Calculated properties

Q: What does DFT (PBEsol) give for the (10-10) facet of Sc₂SiTe (R-3m) (4.5 Å film)?
A: The surface energy is 1.06 J/m2.

Task: estimate the DFT-LDA result for the (100) facet of ordered In₀.₅Ga₀.₅S₀.₅Se₀.₅ (Pmn2₁) (7.8 Å film) (remark: doubtful: it includes the strain energy of another functional's geometry).
Answer: surface energy 0.59 J/m2

Q: What does HSE06 hybrid DFT give for the (101) facet of Al₈Si (I4/mmm) (14.4 Å film) (remark: doubtful: it includes the strain energy of another functional's geometry)?
A: The surface energy is 1.04 J/m2.

Task: estimate the PET-OMat-S (machine-learned potential) result for the (110) facet of Zr₃AlN (Cmcm) (9.6 Å film).
Answer: surface energy 1.80 J/m2

Task: estimate the DFT (PBEsol) result for the (010) facet of lapieite (CuNiSbS₃) (7.4 Å film).
Answer: surface energy 0.66 J/m2

Q: What does r2SCAN meta-GGA give for the (010) facet of TiAg₂Cu₃Al₄ (Cm) (4.1 Å film)?
A: The surface energy is 1.16 J/m2.

Q: What does r2SCAN meta-GGA give for the (11-20) facet of BaGaAl (P-6m2) (4.4 Å film)?
A: The surface energy is 0.75 J/m2.

Q: What does r2SCAN meta-GGA give for the (010) facet of ordered InAs₀.₄Sb₀.₆ (Cm) (9.0 Å film)?
A: The surface energy is 0.45 J/m2.